Computed values

Compound; Symmetry; Theory; Result
ordered Cs0.5K0.5AcCl4; Imma, No. 74; HSE06 hybrid DFT; "D_calc 3.783 g/cc; average nearest-neighbor distance 3.035 Å; lattice parameter a 10.33 Å; unit-cell edge length b 10.46 Å; c-axis lattice parameter 14.77 Å; average distance from K to its 8 nearest neighbors 3.303 Å"
Au5Rh3Ti; Imm2, No. 44; r2SCAN meta-GGA; "D_calc 15.49 g/cc; average nearest-neighbor distance 2.711 Å; lattice parameter a 3.791 Å; unit-cell edge length b 8.769 Å; c-axis lattice parameter 8.651 Å; average distance from Rh to its 12 nearest neighbors 2.828 Å"
Rh2CoSe4; Fd-3m, No. 227; r2SCAN meta-GGA; "D_calc 7.465 g/cc; average nearest-neighbor distance 2.317 Å; lattice parameter a 10.11 Å; average distance from Se to its 4 nearest neighbors 2.433 Å"
AgCd2Au7; Cm, No. 8; r2SCAN meta-GGA; "D_calc 15.84 g/cc; average nearest-neighbor distance 2.906 Å; average distance from Ag to its 12 nearest neighbors 2.932 Å; average distance from Cd to its 12 nearest neighbors 2.942 Å"
V6Ti2C4AsP3; Cm, No. 8; r2SCAN meta-GGA; "D_calc 5.543 g/cc; average nearest-neighbor distance 2.167 Å; lattice parameter a 22.81 Å; unit-cell edge length b 3.103 Å; c-axis lattice parameter 5.378 Å; cell angle beta (conventional cell) 103.6 degrees"
GaIn6As2PSb4; Cm, No. 8; r2SCAN meta-GGA; "D_calc 5.494 g/cc; average nearest-neighbor distance 2.650 Å; lattice parameter a 19.32 Å; unit-cell edge length b 4.440 Å; c-axis lattice parameter 10.83 Å; cell angle beta (conventional cell) 111.8 degrees"
GaSi2P; I-42d, No. 122; HSE06 hybrid DFT; "D_calc 3.257 g/cc; average nearest-neighbor distance 2.328 Å; lattice parameter a 5.453 Å; c-axis lattice parameter 10.76 Å; average distance from Ga to its 4 nearest neighbors 2.398 Å"
SnNbTaO6; C2, No. 5; HSE06 hybrid DFT; "D_calc 6.947 g/cc; average nearest-neighbor distance 1.916 Å; lattice parameter a 17.22 Å; unit-cell edge length b 4.868 Å; c-axis lattice parameter 5.575 Å; cell angle beta (conventional cell) 91.67 degrees"
Co8PdPtNi4; Pm; r2SCAN meta-GGA; "D_calc 10.38 g/cc; average nearest-neighbor distance 2.470 Å; lattice parameter a 4.410 Å; unit-cell edge length b 2.544 Å; c-axis lattice parameter 14.45 Å; cell angle beta (conventional cell) 95.83 degrees"
PtPdZr2Ge2; Pmc2_1, No. 26; r2SCAN meta-GGA; "D_calc 10.17 g/cc; average nearest-neighbor distance 2.621 Å; lattice parameter a 3.976 Å; unit-cell edge length b 7.714 Å; c-axis lattice parameter 6.699 Å; average distance from Pt to its 12 nearest neighbors 2.884 Å"
VTiHf2O8; Imm2, No. 44; r2SCAN meta-GGA; "D_calc 7.163 g/cc; average nearest-neighbor distance 1.959 Å; lattice parameter a 6.606 Å; unit-cell edge length b 6.641 Å; c-axis lattice parameter 6.169 Å; average distance from V to its 6 nearest neighbors 1.960 Å"
Ag4PtCu3; C2/m; r2SCAN meta-GGA; "D_calc 11.31 g/cc; average nearest-neighbor distance 2.731 Å; lattice parameter a 9.379 Å; unit-cell edge length b 5.597 Å; c-axis lattice parameter 5.544 Å; cell angle beta (conventional cell) 124.4 degrees"